low-density a-InGaZnO4 (ρ = 4.75 g/cm³), In atom (bonded to 5 O and 1 H; to 6 O without the defect; 2.07 Å from the defect) at an O vacancy holding two H (charge 0; as two H on metals; the missing O was bonded to 2 In, 1 Ga and 1 Zn; nearest metals In at 2.0 Å, Ga at 2.3 Å, Zn at 2.6 Å, In at 2.6 Å and Zn at 3.5 Å) by LAK on r²SCAN geometries (remark: such values missed their lab check, which had only other elements; a learned potential made the glass; includes a lasting rearrangement of the glass) -> ¹¹⁵In NMR quadrupolar coupling parameter C_Q 180 MHz
amorphous In-Zn oxide (In:Zn = 1:2), In atom (bonded to 5 O at 2.10 to 2.20 Å), defect-free, quenched sample 6 by r2SCAN (remark: such values missed their lab check, which had only other elements; a learned potential made the glass; the sign means little, as η is near 1) -> ¹¹⁵In NMR quadrupolar coupling parameter C_Q 98 MHz, electric field gradient asymmetry parameter 0.95
a-InGaZnO (In:Ga:Zn = 10:1:1), In atom (bonded to 6 O; 3.70 Å from the defect) at an O vacancy holding one H (charge -1; as H on metal; the missing O was bonded to 3 In and 1 Zn; nearest metals In at 2.1 Å, In at 2.1 Å, Zn at 2.2 Å, In at 2.6 Å and Zn at 3.7 Å) by r2SCAN (remark: such values missed their lab check, which had only other elements; a learned potential made the glass; it may ionize in a larger cell; metals trap two of the electrons, and in HSE06 such forms are almost never as stable as charge +1) -> ¹¹⁵In NMR quadrupolar coupling parameter C_Q -101 MHz, electric field gradient asymmetry parameter 0.43
amorphous In-Ga-Zn oxide (In:Ga:Zn = 3:1:1), In atom (bonded to 6 O; 3.59 Å from the defect) at an O vacancy with one H 2.9 Å away (charge -1; as H on metal; the missing O was bonded to 2 In, 1 Ga and 1 Zn; the metals nearest to the vacant site are In at 1.4 Å, Ga at 1.7 Å, In at 2.5 Å, Zn at 2.5 Å and In at 3.6 Å) by r2SCAN (remark: such values missed their lab check, which had only other elements; a learned potential made the glass; metals trap two of the electrons, and in HSE06 such forms are almost never as stable as charge +1) -> ¹¹⁵In NMR quadrupolar coupling parameter C_Q 94 MHz, electric field gradient asymmetry parameter 0.83
a-InGaZnO (In:Ga:Zn = 2:1:3), In atom (bonded to 5 O; to 6 O without the defect; 2.62 Å from the defect) at an O vacancy (charge +2; the missing O was bonded to 1 In, 1 Ga and 2 Zn; nearest metals Zn at 2.2 Å, Ga at 2.3 Å, Zn at 2.4 Å, In at 2.6 Å and Zn at 3.4 Å) by HSE06 on r²SCAN geometries (remark: such values missed their lab check, which had only other elements; a learned potential made the glass) -> ¹¹⁵In NMR quadrupolar coupling parameter C_Q 203 MHz
a-InGaZnO (In:Ga:Zn = 3:2:1), In atom (bonded to 6 O; 2.88 Å from the defect) at interstitial H (charge -1; as a hydroxyl; nearest metals Ga at 2.5 Å, In at 2.7 Å, In at 2.9 Å, In at 2.9 Å and In at 3.0 Å) by LAK on r²SCAN geometries (remark: such values missed their lab check, which had only other elements; a learned potential made the glass; it may ionize in a larger cell; metals trap two of the electrons, and in HSE06 such forms are almost never as stable as charge +1; includes a lasting rearrangement of the glass) -> ¹¹⁵In NMR quadrupolar coupling parameter C_Q 308 MHz
amorphous In-Ga oxide (In:Ga = 3:1), In atom (bonded to 5 O; to 6 O without the defect; 2.62 Å from the defect) at interstitial H (charge +1; as a hydroxyl; nearest metals In at 2.6 Å, In at 2.6 Å, In at 2.6 Å, In at 2.8 Å and In at 3.2 Å) by LAK on r²SCAN geometries (remark: such values missed their lab check, which had only other elements; a learned potential made the glass; includes a lasting rearrangement of the glass) -> ¹¹⁵In NMR quadrupolar coupling parameter C_Q 187 MHz
amorphous In-Ga mixed oxide with a molar In-to-Ga ratio of 1:2, In atom (bonded to 6 O at 2.10 to 2.33 Å), defect-free, quenched sample 4 by HSE06 on r²SCAN geometries (remark: such values missed their lab check, which had only other elements; a learned potential made the glass) -> ¹¹⁵In NMR quadrupolar coupling parameter C_Q -162 MHz
amorphous In-Zn mixed oxide with a molar In-to-Zn ratio of 1:1, In atom (neighbours O at 2.09, 2.10, 2.15, 2.15 and 2.20 Å; nearest metal Zn at 2.99 Å; 2.35 Å from the defect) at an O vacancy (charge +2; the missing O was bonded to 4 In; nearest metals In at 2.2 Å, In at 2.3 Å, In at 2.4 Å, In at 2.8 Å and Zn at 3.2 Å) by LAK on r²SCAN geometries (remark: such values missed their lab check, which had only other elements; a learned potential made the glass) -> ¹¹⁵In NMR quadrupolar coupling parameter C_Q 332 MHz, electric field gradient asymmetry parameter 0.01
amorphous In-Zn mixed oxide with a molar In-to-Zn ratio of 2:1, In atom (bonded to 5 O; 3.81 Å from the defect) at interstitial H (charge -1; as H on metal; nearest metals Zn at 1.6 Å, Zn at 1.8 Å, Zn at 2.9 Å, In at 2.9 Å and In at 3.1 Å) by HSE06 on r²SCAN geometries (remark: such values missed their lab check, which had only other elements; a learned potential made the glass; usually not the lowest form at this charge) -> ¹¹⁵In NMR quadrupolar coupling parameter C_Q -263 MHz
amorphous In-Ga oxide (In:Ga = 2:1), In atom (bonded to 6 O; to 5 O without the defect; 3.99 Å from the defect) at interstitial H (charge -1; as H on metal; nearest metals In at 1.8 Å, In at 2.0 Å, Ga at 2.4 Å, Ga at 3.3 Å and Ga at 3.6 Å) by HSE06 on r²SCAN geometries (remark: such values missed their lab check, which had only other elements; a learned potential made the glass; usually not the lowest form at this charge) -> ¹¹⁵In NMR quadrupolar coupling parameter C_Q 258 MHz
a-InGaZnO (In:Ga:Zn = 4:1:1), In atom (bonded to 5 O; 3.97 Å from the defect) at an O vacancy (charge 0; the missing O was bonded to 3 In and 2 Zn; nearest metals In at 1.5 Å, In at 2.3 Å, In at 2.4 Å, Zn at 2.4 Å and Zn at 2.5 Å) by HSE06 on r²SCAN geometries (remark: such values missed their lab check, which had only other elements; a learned potential made the glass) -> ¹¹⁵In NMR quadrupolar coupling parameter C_Q -167 MHz
amorphous In-Zn mixed oxide with a molar In-to-Zn ratio of 1:5, In atom (bonded to 6 O; 3.93 Å from the defect) at interstitial H (charge -1; as a hydroxyl; nearest metals Zn at 2.5 Å, Zn at 2.5 Å, Zn at 2.5 Å, Zn at 2.6 Å and Zn at 3.1 Å) by HSE06 on r²SCAN geometries (remark: such values missed their lab check, which had only other elements; a learned potential made the glass; it may ionize in a larger cell; metals trap two of the electrons, and in HSE06 such forms are almost never as stable as charge +1) -> ¹¹⁵In NMR quadrupolar coupling parameter C_Q 169 MHz
amorphous In-Ga mixed oxide with a molar In-to-Ga ratio of 1:1, In atom (neighbours O at 2.13, 2.15, 2.18 and 2.31 Å; H at 1.78 Å; nearest metal Ga at 3.18 Å; 1.78 Å from the defect) at an O vacancy holding one H (charge -1; as H on metal; the missing O was bonded to 2 In and 2 Ga; nearest metals Ga at 2.3 Å, In at 2.3 Å, Ga at 2.5 Å, In at 2.7 Å and Ga at 2.8 Å) by r2SCAN (remark: such values missed their lab check, which had only other elements; a learned potential made the glass; it may ionize in a larger cell; metals trap two of the electrons, and in HSE06 such forms are almost never as stable as charge +1) -> ¹¹⁵In NMR quadrupolar coupling parameter C_Q -270 MHz, electric field gradient asymmetry parameter 0.65
amorphous In-Zn oxide (In:Zn = 1:3), In atom (bonded to 5 O at 2.10 to 2.12 Å), defect-free, quenched sample 5 by r2SCAN (remark: such values missed their lab check, which had only other elements; a learned potential made the glass) -> ¹¹⁵In NMR quadrupolar coupling parameter C_Q 177 MHz, electric field gradient asymmetry parameter 0.86
a-InGaZnO (In:Ga:Zn = 2:3:1), In atom (bonded to 5 O; 3.32 Å from the defect) at interstitial H (charge -1; as H on metal; nearest metals Ga at 1.9 Å, In at 1.9 Å, Ga at 3.0 Å, Ga at 3.2 Å and Ga at 3.3 Å) by LAK on r²SCAN geometries (remark: such values missed their lab check, which had only other elements; a learned potential made the glass; usually not the lowest form at this charge) -> ¹¹⁵In NMR quadrupolar coupling parameter C_Q 305 MHz
amorphous In-Zn mixed oxide with a molar In-to-Zn ratio of 5:1, In atom (bonded to 6 O at 2.16 to 2.32 Å), defect-free, quenched sample 7 by HSE06 on r²SCAN geometries (remark: such values missed their lab check, which had only other elements; a learned potential made the glass) -> ¹¹⁵In NMR quadrupolar coupling parameter C_Q -142 MHz
a-InGaZnO (In:Ga:Zn = 2:1:2), In atom (bonded to 6 O at 2.05 to 2.48 Å), defect-free, quenched sample 7 by HSE06 on r²SCAN geometries (remark: such values missed their lab check, which had only other elements; a learned potential made the glass) -> ¹¹⁵In NMR quadrupolar coupling parameter C_Q -330 MHz
amorphous In-Ga-Zn oxide (In:Ga:Zn = 1:2:1), In atom (bonded to 5 O; 3.56 Å from the defect) at interstitial H (charge -1; as H on metal; nearest metals Zn at 1.6 Å, Ga at 1.9 Å, Ga at 3.0 Å, Ga at 3.1 Å and Ga at 3.2 Å) by r2SCAN (remark: such values missed their lab check, which had only other elements; a learned potential made the glass; usually not the lowest form at this charge) -> ¹¹⁵In NMR quadrupolar coupling parameter C_Q 184 MHz, electric field gradient asymmetry parameter 0.62
a-InGaZnO (In:Ga:Zn = 1:4:1), In atom (bonded to 6 O; to 5 O without the defect; 2.74 Å from the defect) at interstitial H (charge -1; as a hydroxyl; nearest metals Ga at 2.5 Å, Ga at 2.7 Å, In at 2.7 Å, In at 2.7 Å and Zn at 2.8 Å) by r2SCAN (remark: such values missed their lab check, which had only other elements; a learned potential made the glass; metals trap two of the electrons, and in HSE06 such forms are almost never as stable as charge +1; includes a lasting rearrangement of the glass; the sign means little, as η is near 1) -> ¹¹⁵In NMR quadrupolar coupling parameter C_Q -139 MHz, electric field gradient asymmetry parameter 0.96
amorphous In-Ga-Zn oxide (In:Ga:Zn = 1:3:6), In atom (bonded to 5 O at 2.02 to 2.20 Å), defect-free, quenched sample 7 by HSE06 on r²SCAN geometries (remark: such values missed their lab check, which had only other elements; a learned potential made the glass) -> ¹¹⁵In NMR quadrupolar coupling parameter C_Q 176 MHz
a-InGaZnO (In:Ga:Zn = 5:1:3), In atom (bonded to 6 O; 3.48 Å from the defect) at an O vacancy with one H 3.8 Å away (charge -1; as H on metal; the missing O was bonded to 1 Ga and 2 Zn; the metals nearest to the vacant site are In at 1.6 Å, In at 1.8 Å, Zn at 1.9 Å, Zn at 3.5 Å and In at 3.6 Å) by HSE06 on r²SCAN geometries (remark: such values missed their lab check, which had only other elements; a learned potential made the glass; it may ionize in a larger cell; metals trap two of the electrons, and in HSE06 such forms are almost never as stable as charge +1) -> ¹¹⁵In NMR quadrupolar coupling parameter C_Q 276 MHz
amorphous In-Ga mixed oxide with a molar In-to-Ga ratio of 1:5, In atom (bonded to 5 O; to 6 O without the defect; 2.50 Å from the defect) at an O vacancy holding one H (charge +1; as H on metal; the missing O was bonded to 1 In and 2 Ga; nearest metals Ga at 1.6 Å, Ga at 2.0 Å, In at 2.5 Å, Ga at 3.3 Å and Ga at 3.6 Å) by r2SCAN (remark: such values missed their lab check, which had only other elements; a learned potential made the glass; the sign means little, as η is near 1) -> ¹¹⁵In NMR quadrupolar coupling parameter C_Q -285 MHz, electric field gradient asymmetry parameter 0.98